Simulation summary

When SiH3SiH2SiH2 on the Si-terminated (10-12) surface of TaSi2 precovered with 7.9 Br/nm² (1.53 nm² cell) is calculated with rev-vdW-DF2 (remark: this method missed its lab check on clean surfaces; the surface itself rearranges; the layer rearranges into a higher form than its reference, and a lower one may exist; the layer has a lower arrangement that the search missed; may include a further rebuilding of the surface), the formation energy (against SiH4(g) and H2(g)) is -0.02 eV.
When a Ge vacancy near the relaxed Si0.25Ge0.75(001)/SiO2 interface (9.0 Å into the Si0.25Ge0.75 from interface 2, at a site bonded to 3 Ge + 1 Si, Fermi level at the VBM of Si0.25Ge0.75, against Ge) is calculated with HISS (remark: one site in one model; a nearby site is lower; a lower state of another sort isn't counted; not checked against measurements), the formation energy (charge 0) is 4.19 eV and the formation energy (charge -1) is 4.50 eV.
We ran DFT-HSE06 on V_Si near the Al2O3/4H-SiC(0001) interface (0.8 Å into the 4H-SiC from interface 1, the Si face, (0001), of 4H-SiC against Al2O3, at a site bonded to 3 C + 1 O, Fermi level at the VBM of 4H-SiC, against Si) (remark: one site in one model; the defect moves or rebonds away from this site; a broken-symmetry spin state; not checked against measurements) and found that its formation energy (charge 0) is 8.16 eV.
We ran r2SCAN+rVV10//rev-vdW-DF2 on atomic H adsorbed on Ni-terminated δ-Ni2Si(100) (axes b < a < c) precovered with 15.3 Si per nm² (1.05 nm² cell) (remark: the same calculation in rev-vdW-DF2 missed its lab check on clean surfaces) and found that its formation energy (against H2(g)) is -0.40 eV and its change in adsorption energy from the clean surface (positive if weaker) is -0.06 eV.
When CCH2CHCCCHCHC adsorbed on the Ir (100) facet is calculated with rev-vdW-DF2 (remark: this method missed its lab check), the formation energy (against CH4(g) and H2(g)) is 6.64 eV.
We ran rev-vdW-DF2 on Mo(NH3)P(PF3)2 bound to the (001) face of β-Mo2N terminated by both molybdenum and nitrogen (remark: this method missed its lab check) and found that its formation energy (against Mo(s), HF(g), PH3(g), NH3(g) and H2(g)) is -8.14 eV.
When an O vacancy near the interface of amorphous Al2O3 on monolayer WSe2 (4.9 Å into the amorphous Al2O3 from interface 2, at a site bonded to 3 Al, Fermi level at the VBM of monolayer WSe2, against O2 molecules) is calculated with HISS (remark: one site in one model; not converged with the cell's size; a lower structure may be missing; not checked against measurements), the formation energy (charge +2) is 3.07 eV.
When an N vacancy near the interface of Si3N4 on Si(001) (0.5 Å into the Si from interface 2, at a site bonded to 3 Si, Fermi level at the VBM of Si, against N2 molecules) is calculated with HISS (remark: one site in one model; the carrier is trapped on other atoms nearby; its rebonding leaves an atom further out short of a bond; not checked against measurements), the formation energy (charge 0) is 3.79 eV.